Formula & Symmetry & System & experimental value & Functional & Remark & Result \\
\hline
MgSiO3 post-perovskite & Cmcm & - & MgSiO3 (enstatite, Pbca): band gap 8.8 eV (300 K, normal-incidence specular reflectance) & HSE06 & - & calculated E$_{gap}$ 7.10 eV \\
sodium indium double tungstate (NaInW$_{2}$O$_{8}$) & P$\bar{3}$m1 & - & - & r2SCAN & - & effective mass of electrons 1.88 m₀ \\
Ag1 Au3 In1 La1 & R3m & - & - & HSE06 & doubtful: the cell and its end members may not have kept one structure & enthalpy of mixing ΔH$_{mix}$ from the F$\bar{4}$3m end members LaAg$_{4}$In and LaAu$_{4}$In -20.89 meV atom⁻¹ \\
Bi2 Nb1 O8 Ta1 & C2 & - & - & SevenNet-0 (machine-learned potential) & - & shear modulus (VRH average) 39.73 GPa; aggregate Young's modulus Y (VRH) 107.5 GPa; highest zone-center phonon frequency of the computed cell 730.8 cm⁻¹; enthalpy of mixing ΔH$_{mix}$ from the C2/c end members BiNbO$_{4}$ and BiTaO$_{4}$ 1.559 meV atom⁻¹; Poisson's ratio (Hill) 0.353; longitudinal sound velocity v$_{l}$ (polycrystalline) 4.582 km/s \\
Be2 Cd1 Te4 Zn1 & P3m1 & - & - & r2SCAN & - & calculated E$_{g}$ (direct) 1.877 eV \\
YSF & P63mc & - & YSF (hexagonal β, P63/mmc): density 3.97 g/cm³ (X-ray density) & r2SCAN & - & volumetric mass density 4.020 g/cm³; mean NN distance 2.475 Å; cell length a 3.958 Å; lattice constant c 8.522 Å; mean distance between the sulfur site and the 10 closest atoms 2.972 Å \\
TiSiO4 & I-4m2 & - & Ti0.5Si0.5O2 (alloy): static permittivity 23 (sol-gel film calcined at 600 C, 0.5 kHz to 13 MHz, approximate) & PBEsol & doubtful: two programs disagree under PBEsol & total (electronic + ionic) dielectric constant 14.6 \\
Ti2C & Fd-3m & - & - & PBEsol & - & ΔE$_{f}$ -0.73 eV per atom \\
Heusler TiFe$_{2}$Sn & Fm$\bar{3}$m & - & - & HSEsol & - & calculated E$_{g}$ (direct) 1.528 eV \\
Cu2 S3 Se1 Si1 Sr1 & P1 & +0.8% biaxial strain in the (001) plane & - & PBEsol & - & lowest zone-center optical phonon frequency (negative if imaginary) 35.69 cm⁻¹; relative permittivity ε$_{r}$ (electronic contribution, averaged over directions) 7.046; polarization-averaged long-wavelength refractive index 2.654 \\
Cs1 Er1 Te2 & R$\bar{3}$m & - & - & PBEsol & not the ground state & calculated E$_{gap}$ 0.00 eV \\
Pb3 S3 Se2 Zn2 & R$\bar{3}$m & - & - & r2SCAN & - & effective mass of electrons 0.21 m₀ \\
Hf1 Ni2 Si2 & I4/mmm & - & - & LDA & - & ΔE$_{f}$ -0.84 eV per atom \\
Ti3Zn2Cd & Cmmm & - & - & MACE-MPA-0 (machine-learned potential) & - & volume per atom 16.6 Å3/atom \\
Ag2 O4 Si1 Zn1 & Pc & +3% biaxial strain in the (001) plane, other dimensions held & - & r2SCAN & without LO-TO splitting & maximum zone-center phonon frequency (no LO-TO splitting) 888 cm⁻¹ \\
Li1 Pt1 Sn1 Y1 & F$\bar{4}$3m & - & - & LDA & - & directionally averaged hole effective mass (harmonic mean) 0.272 m₀ \\
Co2NiGe2 & R3m & - & - & r2SCAN-L & - & volume per atom 12.0 Å3/atom \\
Co1 Fe2 Rh6 Zr3 & C2/m & - & - & PBEsol & not the ground state & lowest zone-center optical phonon frequency (negative if imaginary) 86.57 cm⁻¹ \\
F6 Fe1 Ti1 & P$\bar{1}$ & on the lattice of MnTiF6 & - & PBEsol & - & magnetic moment 0.00 μB per atom \\
Ba1 In2 O6 Pb1 & R$\bar{3}$ & - & - & PBEsol & - & effective mass of electrons 0.35 m₀ \\
Ca2 Mn1 O3 & Immm & - & - & PBEsol & - & largest atomic spin magnetic moment 4.248 μB \\
Ag1 Cu2 Ir1 & P4/mmm & - & - & PET-OMat-S (machine-learned potential) & - & ΔE$_{f}$ 0.15 eV per atom \\
Au1 Pd4 Sn1 & C2/m & +0.75% uniaxial strain along [001] & - & SevenNet-0 (machine-learned potential) & - & volume per atom 16.8 Å3/atom \\
O8 Ru3 Zr1 & Immm & on the lattice of TiRu3O8 & - & HSE06 & - & DOS within ~0.4 eV of E$_{F}$ 0.402 states/eV per atom \\